Computed values

Sr₂LaO₃ (#139) by r²SCAN+rVV10 -> magnetic moment per atom 0.00 Bohr magnetons per atom
MgCoIn2 (P42/mnm) by DFT (PBEsol) -> magnetic moment per atom 0.00 Bohr magnetons per atom
Tl₂Si₂O₅ (#225) by r2SCAN meta-GGA -> magnetic moment per atom 0.00 Bohr magnetons per atom
Ga (P63/mmc) by r2SCAN meta-GGA -> magnetic moment per atom 0.00 Bohr magnetons per atom
CuPtSbS₃ (#19) by r²SCAN+rVV10 -> magnetic moment per atom 0.00 Bohr magnetons per atom
Na₃YSi₆O₁₅ (#12) by r2SCAN meta-GGA -> magnetic moment per atom 0.00 Bohr magnetons per atom
CuScTe₂ (#122) by HSE06+D3 -> magnetic moment per atom 0.00 Bohr magnetons per atom
Cd₂InAsS₂ (#36) by r²SCAN+rVV10 -> magnetic moment per atom 0.00 Bohr magnetons per atom